## MgC2S2O6F6 (R-3, #148)
r²SCAN+rVV10 results
percentage change in lattice constant a for a volume change of 1%: 0.39
relative change in cell parameter c (%) for a relative volume change of 1%: 0.23

## Bi8Te3 (R-3m)
r²SCAN+rVV10 results
percentage change in lattice constant a for a volume change of 1%: 0.15
relative change in cell parameter c (%) for a relative volume change of 1%: 0.71

## CaCu5-type YFe5
r2SCAN results
remark: In frozen waves, with the same functional and other k-points, the mode nearest to the one at 67 cm⁻¹ lies at 81, so that frequency is doubtful
percentage change in lattice constant a for a volume change of 1%: 0.40
relative change in cell parameter c (%) for a relative volume change of 1%: 0.20

## CdInPS (R3m, #160)
r²SCAN+rVV10 results
percentage change in lattice constant a for a volume change of 1%: 0.34
relative change in cell parameter c (%) for a relative volume change of 1%: 0.33

## YSc2N3 (yttrium scandium nitride) (P-3m1, #164)
r2SCAN results
percentage change in lattice constant a for a volume change of 1%: 0.34
relative change in cell parameter c (%) for a relative volume change of 1%: 0.32

## BaAgSb (barium silver antimonide) (P6_3/mmc, #194)
r²SCAN+rVV10 results
percentage change in lattice constant a for a volume change of 1%: 0.22
relative change in cell parameter c (%) for a relative volume change of 1%: 0.57

## YCuAl intermetallic (P-62m, #189)
r2SCAN results
percentage change in lattice constant a for a volume change of 1%: 0.34
relative change in cell parameter c (%) for a relative volume change of 1%: 0.32

## ZnBeTe2 (zinc beryllium telluride) (Pmn2_1, #31)
r²SCAN+rVV10 results
percentage change in lattice constant a for a volume change of 1%: 0.36
percent change in lattice parameter b per 1% change in volume: 0.32
relative change in cell parameter c (%) for a relative volume change of 1%: 0.32

## tetragonal LaBiOS2
r²SCAN+rVV10 results
percentage change in lattice constant a for a volume change of 1%: 0.21
relative change in cell parameter c (%) for a relative volume change of 1%: 0.58

## marcasite-type RuSb2 (Pnnm)
r2SCAN results
percentage change in lattice constant a for a volume change of 1%: 0.24
percent change in lattice parameter b per 1% change in volume: 0.29
relative change in cell parameter c (%) for a relative volume change of 1%: 0.46

## Sr2NI (R-3m, #166)
r²SCAN+rVV10 results
percentage change in lattice constant a for a volume change of 1%: 0.32
relative change in cell parameter c (%) for a relative volume change of 1%: 0.37

## Mg2CdO3 (magnesium cadmium oxide) (Cc, #9)
r2SCAN results
percentage change in lattice constant a for a volume change of 1%: 0.34
percent change in lattice parameter b per 1% change in volume: 0.31
relative change in cell parameter c (%) for a relative volume change of 1%: 0.38

## MnP-type RuP
r2SCAN results
percentage change in lattice constant a for a volume change of 1%: 0.32
percent change in lattice parameter b per 1% change in volume: 0.42
relative change in cell parameter c (%) for a relative volume change of 1%: 0.26

## CaO3 (Aea2)
r2SCAN results
percentage change in lattice constant a for a volume change of 1%: 0.54
percent change in lattice parameter b per 1% change in volume: 0.07
relative change in cell parameter c (%) for a relative volume change of 1%: 0.40

## Ag2CuSbSe4 (I-42m, #121)
r²SCAN+rVV10 results
percentage change in lattice constant a for a volume change of 1%: 0.41
relative change in cell parameter c (%) for a relative volume change of 1%: 0.18

## Sr2La2CoW2O12 (R-3m, #166)
r²SCAN+U results
percentage change in lattice constant a for a volume change of 1%: 0.30
relative change in cell parameter c (%) for a relative volume change of 1%: 0.40

## YGe (yttrium germanide) (Pnma, #62)
r2SCAN results
percentage change in lattice constant a for a volume change of 1%: 0.30
percent change in lattice parameter b per 1% change in volume: 0.36
relative change in cell parameter c (%) for a relative volume change of 1%: 0.34

## Fe2Mo3O8 (Cmc21)
r²SCAN+U results
remark: In frozen waves, with the same functional and other k-points, the mode nearest to the one at 86 cm⁻¹ lies at 97, so that frequency is doubtful
percentage change in lattice constant a for a volume change of 1%: 0.25
percent change in lattice parameter b per 1% change in volume: 0.24
relative change in cell parameter c (%) for a relative volume change of 1%: 0.50

## YHf3N4 (yttrium hafnium nitride) (P6_3/mmc, #194)
r2SCAN results
percentage change in lattice constant a for a volume change of 1%: 0.33
relative change in cell parameter c (%) for a relative volume change of 1%: 0.33

## Sc3GaO6 (scandium gallium oxide) (R-3, #148)
r2SCAN results
percentage change in lattice constant a for a volume change of 1%: 0.31
relative change in cell parameter c (%) for a relative volume change of 1%: 0.38

## theta-CuAl2
r2SCAN results
percentage change in lattice constant a for a volume change of 1%: 0.33
relative change in cell parameter c (%) for a relative volume change of 1%: 0.35

## Sc2S3 (scandium sulfide) (C2/m, #12)
r2SCAN results
percentage change in lattice constant a for a volume change of 1%: 0.32
percent change in lattice parameter b per 1% change in volume: 0.30
relative change in cell parameter c (%) for a relative volume change of 1%: 0.38

## hexagonal WSi2 (P6_222, #180)
r2SCAN results
percentage change in lattice constant a for a volume change of 1%: 0.35
relative change in cell parameter c (%) for a relative volume change of 1%: 0.29

## Ba3SiO5 (I4/mcm, #140)
r2SCAN results
percentage change in lattice constant a for a volume change of 1%: 0.40
relative change in cell parameter c (%) for a relative volume change of 1%: 0.19

## YMn2Si2 (yttrium manganese silicide) (I4/mmm, #139)
r2SCAN results
percentage change in lattice constant a for a volume change of 1%: 0.32
relative change in cell parameter c (%) for a relative volume change of 1%: 0.37

## FeSnSbO6 (P4_2nm, #102)
r²SCAN+U results
percentage change in lattice constant a for a volume change of 1%: 0.40
relative change in cell parameter c (%) for a relative volume change of 1%: 0.19

## LaPtGe2 (lanthanum platinum germanide) (Cmcm, #63)
r2SCAN results
percentage change in lattice constant a for a volume change of 1%: 0.43
percent change in lattice parameter b per 1% change in volume: 0.24
relative change in cell parameter c (%) for a relative volume change of 1%: 0.33

## monoclinic ZrO2 (P2_1/c, #14)
r2SCAN results
percentage change in lattice constant a for a volume change of 1%: 0.42
percent change in lattice parameter b per 1% change in volume: 0.04
relative change in cell parameter c (%) for a relative volume change of 1%: 0.58

## V (Pmma, #51)
r2SCAN results
percentage change in lattice constant a for a volume change of 1%: 0.36
percent change in lattice parameter b per 1% change in volume: 0.32
relative change in cell parameter c (%) for a relative volume change of 1%: 0.32

## chalcopyrite GaAlAs2 (I-42d)
r2SCAN results
percentage change in lattice constant a for a volume change of 1%: 0.34
relative change in cell parameter c (%) for a relative volume change of 1%: 0.33

## NiSi2P3 (Imm2, #44)
r2SCAN results
percentage change in lattice constant a for a volume change of 1%: 0.39
percent change in lattice parameter b per 1% change in volume: 0.32
relative change in cell parameter c (%) for a relative volume change of 1%: 0.29

## AgCoF5 (silver cobalt fluoride) (C2/c, #15)
r²SCAN+U results
percentage change in lattice constant a for a volume change of 1%: 0.21
percent change in lattice parameter b per 1% change in volume: 0.42
relative change in cell parameter c (%) for a relative volume change of 1%: 0.38